VCrC (space group P21212) | r²SCAN | g(E_F) 0.59 per eV per atom
In1 Zn3 Zr2 (space group Fmmm) | r²SCAN | average imaginary part of the interband relative permittivity (800–2500 nm) 25